Computed values

With PET-OMat-S (machine-learned potential), we obtain for Al3AsSb2 in Imm2 (+0.8% biaxial strain in the (001) plane) an energy difference ΔE with respect to the unstrained lattice of 0.975 meV atom⁻¹ and a ⟨σ_∥⟩ (tension positive) of 0.674 GPa.
With PET-MAD-S 1.6 (machine-learned potential), we obtain for Mo2CuNiAl8 in P4/mmm (-3.6% biaxial strain in the (100) plane) an energy difference ΔE with respect to the unstrained lattice of 25.23 meV atom⁻¹ and a ⟨σ_∥⟩ (tension positive) of -6.717 GPa.
With DFT-LDA, we obtain for wurtzite indium antimonide (-1% biaxial strain in the (0001) plane) an energy difference ΔE with respect to the unstrained lattice of 2.105 meV atom⁻¹ and a ⟨σ_∥⟩ (tension positive) of -1.013 GPa.
Calculations on CuCoNb in Imma (+1.6% biaxial strain in the (001) plane) with PET-OMat-S (machine-learned potential) yield an energy difference ΔE with respect to the unstrained lattice of 5.364 meV atom⁻¹ and a ⟨σ_∥⟩ (tension positive) of 3.907 GPa.
With vdW-DF-cx, we obtain for rock-salt SnTe in Fm-3m (+0.8% uniaxial strain along [110]) an energy difference ΔE with respect to the unstrained lattice of 0.285 meV atom⁻¹ and an axial stress under uniaxial loading (tensile positive) of 0.317 GPa.
Calculations on Ge4Si in Imma (-3% biaxial strain in the (010) plane, other dimensions held) with GGA-PBEsol yield an energy difference ΔE with respect to the unstrained lattice of 24.78 meV atom⁻¹ and a ⟨σ_∥⟩ (tension positive) of -6.337 GPa.
Calculations on Al5Co3 in Pm (-1% biaxial strain in the (001) plane) with PET-OMat-S (machine-learned potential) yield an energy difference ΔE with respect to the unstrained lattice of 2.320 meV atom⁻¹ and a ⟨σ_∥⟩ (tension positive) of -2.931 GPa.
With GGA-PBE, we obtain for TiO2 (titanium dioxide) in P3221 (+0.8% biaxial strain in the (0001) plane) an energy difference ΔE with respect to the unstrained lattice of 0.524 meV atom⁻¹ and a ⟨σ_∥⟩ (tension positive) of 0.555 GPa.
With PBE+D3(BJ), we obtain for Ga3AlB4N4P4 in P-6m2 (+2% biaxial strain in the (0001) plane) an energy difference ΔE with respect to the unstrained lattice of 19.84 meV atom⁻¹ and a ⟨σ_∥⟩ (tension positive) of 10.43 GPa.
Calculations on Al3GaO6 in R3 (+2.25% shear strain between [1-100] and [11-20]) with PET-OMat-S+D3(BJ) (machine-learned potential) yield an energy difference ΔE with respect to the unstrained lattice of 2.080 meV atom⁻¹ and a shear component of the stress tensor of 3.275 GPa.
Calculations on zinc-blende GaAs in F-43m (-4.5% uniaxial strain along [111]) with revPBE yield an energy difference ΔE with respect to the unstrained lattice of 18.12 meV atom⁻¹ and an axial stress under uniaxial loading (tensile positive) of -5.298 GPa.
With GGA-PBEsol, we obtain for In2TeS in Ima2 (-1% uniaxial strain along [100]) an energy difference ΔE with respect to the unstrained lattice of 0.586 meV atom⁻¹ and an axial stress under uniaxial loading (tensile positive) of -0.652 GPa.
With GGA-PBE, we obtain for Cd2SSe in P3m1 (-0.75% uniaxial strain along [0001]) an energy difference ΔE with respect to the unstrained lattice of 0.354 meV atom⁻¹ and an axial stress under uniaxial loading (tensile positive) of -0.435 GPa.
With PET-MAD-S 1.6+D3(BJ) (machine-learned potential), we obtain for AsI3 (arsenic triiodide) in R-3 (+2% uniaxial strain along [1-100], other dimensions held) an energy difference ΔE with respect to the unstrained lattice of 1.005 meV atom⁻¹ and an axial stress under uniaxial loading (tensile positive) of 0.399 GPa.
With EAM (force field), we obtain for PtCo3Fe2 in Cmmm (-2% biaxial strain in the (001) plane) an energy difference ΔE with respect to the unstrained lattice of 4.632 meV atom⁻¹ and a ⟨σ_∥⟩ (tension positive) of -3.053 GPa.
With SevenNet-0 (machine-learned potential), we obtain for CuNiHf2 in Amm2 (+0.5% biaxial strain in the (001) plane) an energy difference ΔE with respect to the unstrained lattice of 0.210 meV atom⁻¹ and a ⟨σ_∥⟩ (tension positive) of 0.436 GPa.
Calculations on Al2SnGeO6 in R3 (+2.4% biaxial strain in the (0001) plane, other dimensions held) with GGA-PBEsol yield an energy difference ΔE with respect to the unstrained lattice of 15.74 meV atom⁻¹ and a ⟨σ_∥⟩ (tension positive) of 10.20 GPa.
Calculations on PbHfBa2O6 in P4/mmm (+2.4% uniaxial strain along [001]) with r²SCAN yield an energy difference ΔE with respect to the unstrained lattice of 6.072 meV atom⁻¹ and an axial stress under uniaxial loading (tensile positive) of 5.186 GPa.
Calculations on an atomically thin sheet of BiSbI6 (-2% uniaxial strain along a shortest lattice vector) with GGA-PBE yield an energy difference ΔE with respect to the unstrained lattice of 0.895 meV atom⁻¹ and a 2D uniaxial stress σ (positive in tension) of -0.211 N/m.
Calculations on SiS2 (silicon disulfide) in P21/c (+1.5% biaxial strain in the (100) plane, other dimensions held) with PBE+D3(BJ) yield an energy difference ΔE with respect to the unstrained lattice of 1.997 meV atom⁻¹ and a ⟨σ_∥⟩ (tension positive) of 0.911 GPa.
With r²SCAN, we obtain for B2NAs in P-4m2 (-1% biaxial strain in the (110) plane) an energy difference ΔE with respect to the unstrained lattice of 3.087 meV atom⁻¹ and a ⟨σ_∥⟩ (tension positive) of -4.993 GPa.
With PET-OMat-S (machine-learned potential), we obtain for RuGe in Pm-3m (-2.4% uniaxial strain along [001]) an energy difference ΔE with respect to the unstrained lattice of 8.621 meV atom⁻¹ and an axial stress under uniaxial loading (tensile positive) of -8.467 GPa.
Calculations on a sheet of ScSbSeTe2 (+1% biaxial strain in its plane) with SevenNet-0 (machine-learned potential) yield an energy difference ΔE with respect to the unstrained lattice of 1.077 meV atom⁻¹ and a mean in-plane 2D stress (positive = tensile) of 0.555 N/m.
Calculations on Ga2InAs2Sb in Imm2 (+1% biaxial strain in the (001) plane) with DFT-LDA yield an energy difference ΔE with respect to the unstrained lattice of 1.462 meV atom⁻¹ and a ⟨σ_∥⟩ (tension positive) of 0.906 GPa.